Calculated properties

r2SCAN+rVV10 on rev-vdW-DF2 geometries predicts that an ordered monolayer of the thiol C18H38S (R-SH → RS* + ½ H2, R = octadecyl) on clean Co(0001) single-crystal surface (grafting density 5.44 molecules/nm², 2 per simulation cell) (remark: not checked against measurements; uncertain by about 0.2 μB) has an adsorbate-induced shift in the spin moment of the FM slab of 0.0 μB per molecule.
BEEF-vdW on rev-vdW-DF2 geometries gives an ordered monolayer of C6H6O (R-OH → RO* + ½ H2, R = phenyl) on clean Ni(111) single-crystal surface (grafting density 4.81 molecules/nm², 2 per simulation cell) (remark: not checked against measurements; uncertain by about 0.2 μB) an adsorbate-induced shift in the spin moment of the FM slab of 0.2 μB per molecule.